Formula & System & Theory & Remark & Isotropic ⁶⁹Ga hyperfine interaction A$_{iso}$ [MHz] & Principal value of A(⁶⁹Ga) with the smallest magnitude [MHz] & ⁶⁹Ga hyperfine coupling A$_{yy}$ (intermediate-magnitude principal value) [MHz] & ⁶⁹Ga HFC tensor principal value of greatest magnitude [MHz] \\
\hline
amorphous InGaZnO4 & Ga atom (neighbours O at 1.87, 1.87 and 1.90 Å; H at 1.77 Å; nearest metal Zn at 2.90 Å; 1.74 Å from the defect) at an O vacancy holding one H (charge 0; as H on metal; the missing O was bonded to 3 In and 1 Ga; nearest metals Ga at 1.7 Å, In at 2.0 Å, In at 2.3 Å, In at 2.5 Å and Ga at 3.4 Å) & r²SCAN & not checked against measurements; a learned potential made the glass; this method's Ga and In couplings were 30 to 70% too small in two measured radicals; the isotropic part lacks core polarization; this form is never the stable one in HSE06 & 617 & 573 & 578 & 700 \\
amorphous Ga-Zn oxide (Ga:Zn = 1:1) & Ga atom (neighbours O at 1.83, 1.88, 1.94 and 2.08 Å; nearest metal Ga at 2.72 Å; 1.84 Å from the defect) at an O vacancy (charge +1; the missing O was bonded to 2 Ga and 1 Zn; nearest metals Ga at 1.6 Å, Ga at 1.8 Å, Zn at 2.5 Å, Ga at 3.0 Å and Zn at 3.3 Å) & r²SCAN & not checked against measurements; a learned potential made the glass; this method's Ga and In couplings were 30 to 70% too small in two measured radicals; the isotropic part lacks core polarization; this form is never the stable one in HSE06 & 390 & 352 & 357 & 461 \\
amorphous In-Ga-Zn-O (In:Ga:Zn = 1:4:1) & Ga atom (neighbours O at 1.86, 1.88, 2.14, 2.14 and 2.33 Å; nearest metal Ga at 2.68 Å; 3.41 Å from the defect) at an O vacancy holding one H (charge 0; as H on metal; the missing O was bonded to 2 Ga; nearest metals Ga at 1.8 Å, Ga at 2.5 Å, Zn at 2.7 Å, Ga at 2.8 Å and Zn at 3.0 Å) & HSE06 on r2SCAN geometries & not checked against measurements; a learned potential made the glass; this method's Ga and In couplings were 30 to 70% too small in two measured radicals; the isotropic part lacks core polarization; this form is never the stable one in HSE06 & 626 & 598 & 603 & 676 \\
amorphous Ga-Zn oxide (Ga:Zn = 5:1) & Ga atom (neighbours O at 1.89, 1.91, 1.92, 1.93 and 2.13 Å; nearest metal Zn at 2.78 Å; 4.65 Å from the defect) at an O vacancy (charge +1; the missing O was bonded to 3 Ga; nearest metals Ga at 1.8 Å, Ga at 2.0 Å, Ga at 2.3 Å, Ga at 3.2 Å and Ga at 3.7 Å) & HSE06 on r2SCAN geometries & not checked against measurements; a learned potential made the glass; this method's Ga and In couplings were 30 to 70% too small in two measured radicals; the isotropic part lacks core polarization; this form is never the stable one in HSE06 & 55.4 & 52.8 & 52.9 & 60.5 \\